Calculations on Mnᵢ–Ga_Si in diamond cubic elemental silicon (Fd-3m) (lowest-energy configuration for each charge state) with DD-r2SCAN yield a lowest principal elastic dipole moment at charge 0 (positive sign: defect expands the lattice) of 4.3 eV, an intermediate principal elastic dipole component, charge 0 (sign convention: positive = expansive) of 5.6 eV and a P_1 in the 0 charge state (elastic dipole principal values ordered P_1 ≥ P_2 ≥ P_3, positive for dilatation of the crystal) of 5.7 eV. With ωB97M-V//ωB97X-D3(BJ), we obtain for gas-phase fragmentation of the SiCl₂I⁻ anion to I⁻ and neutral SiCl₂ (remark: not checked against measurements) a fragmentation energy at 0 K of 1.42 eV. Calculations on a Ge atom (in GeH3; bonded to 3 H, and to 3 Mo of the surface) of reacted GeH4 (split into GeH3 (on Mo) and H (on Mo)) on Mo(110) surface with a 1/2 ML (2×1) oxygen overlayer in threefold sites (surface coverage 0.89 nm⁻²) with r2SCAN on r2SCAN+rVV10 geometries (remark: other products may be lower) yield a Q_Bader of Ge (ground state) of 0.71 e, a QTAIM charge of Ge in the presence of the core hole, including the hole's charge of 0.56 e and a Bader electron gain ΔN of the adsorbate in response to core ionization (overestimates the transferred charge) of 0.85. With PBEsol + Boltzmann transport with a constant mean free path, we obtain for Cu₂InLu₂ (P4/mbm) (relaxed using the r2SCAN functional) (remark: not checked against measurements) a three-axis average of the transverse orbital MR at a field-mean free path product of 100 T nm of 3.4 %, a three-axis average of the transverse orbital MR at a field-mean free path product of 1000 T nm of 50 %, an orbital Δρ/ρ (B ∥ I, three-axis average, Bℓ = 100 T nm) of 1.3 % and an orbital Δρ/ρ (B ∥ I, three-axis average, Bℓ = 1000 T nm) of 18 %.